## MoAl5 (P6322)
r2SCAN results
calculated energy band gap: 0.00 eV

## InGa5As6 (P3m1), -3% uniaxial strain along [0001]
r2SCAN results
atomic volume: 23.2 Å³ per atom

## SnSiO4 (Cmmm), +0.8% biaxial strain in the (001) plane
LDA results
frequency of the lowest Γ-point optical mode (negative values denote imaginary frequencies): 105.8 1/cm

## TaRe (Cmmm), -0.5% uniaxial strain along [010]
LDA results
atomic volume: 15.6 Å³ per atom

## scandium oxide (R-3c), on the lattice of Y2O3
RPBE results
remark: doubtful
hole effective mass (harmonic mean over directions): 1.242 m₀

## fluorite-type lead fluoride, -1.2% biaxial strain in the (001) plane
PBE results
strain energy: 2.159 meV per atom
average of the two in-plane principal stresses (tension taken as positive): -1.260 GPa

## HfTi2VO8 (Pm), +1.6% uniaxial strain along [100]
HSEsol results
calculated energy band gap: 2.72 eV

## Ge8S3Se5 (C2/m)
PBE results
E_f: -0.22 eV atom⁻¹

## Cd2MgS2Se (P3m1)
PET-OMAD-S (machine-learned potential) results
E_f: -0.86 eV atom⁻¹

## Sc3C2Br (P-3m1)
PBEsol results
remark: doubtful
hole effective mass (harmonic mean over directions): 0.641 m₀

## W2GeSi3 (Amm2), -0.75% biaxial strain in the (001) plane
PBEsol results
longest Si–neighbour distance in the first coordination sphere: 2.707 Å
strain perpendicular to the (001) plane: 0.305 %

## wurtzite aluminum arsenide
PBEsol results
elastic-constant Debye temperature TD: 374.9 K
observed: AlAs (F-43m): Debye temperature = 416 K (single crystal)

## cubic perovskite lanthanum titanium trioxide, -2.4% biaxial strain in the (001) plane
WC results
remark: doubtful
strain energy: 17.45 meV per atom

## TiSiO4 (P-421m)
rigid-ion Morse (force field) results
bulk modulus K: 259 GPa

## Cd2Zn3SeTe4 (R3m), at 2 GPa
B3LYP results
calculated minimum vertical band gap: 1.728 eV

## CdI2-type hafnium diselenide, -0.8% uniaxial strain along [11-20]
PET-MAD-S 1.6+D3(BJ) (machine-learned potential) results
strain energy: 0.583 meV per atom
uniaxial stress σ (positive in tension): -0.923 GPa